Formula & Symmetry & Case & Method & Result \\
\hline
Ni$_{2}$Fe$_{3}$Cr$_{3}$C$_{2}$ & P$\bar{4}$m2, #115 & +1.6% uniaxial strain along [110] & LDA & D(E) averaged from about 0.2 eV below to about 0.2 eV above E$_{F}$ 1.290 states/eV per atom; spin polarisation in the vicinity of the Fermi level -17.73 %; maximum site-projected spin moment 1.509 μB \\
B2 TaRu & Pm-3m & - & revPBE & D(E) averaged from about 0.2 eV below to about 0.2 eV above E$_{F}$ 1.567 states/eV per atom; average Fermi velocity 3.155 10⁵ m/s \\
TiN & I4/mmm & - & PBE & D(E) averaged from about 0.2 eV below to about 0.2 eV above E$_{F}$ 0.597 states/eV per atom; average Fermi velocity 3.785 10⁵ m/s; spin polarisation in the vicinity of the Fermi level -1.62 %; maximum site-projected spin moment 0.090 μB \\
Al$_{2}$Mo$_{3}$Nb$_{3}$ & R32, #155 & +1% biaxial strain in the (0001) plane & PBE & D(E) averaged from about 0.2 eV below to about 0.2 eV above E$_{F}$ 0.931 states/eV per atom; E$_{strain}$ 2.711 meV/atom; mean in-plane stress σ$_{∥}$ (positive = tensile) 2.647 GPa \\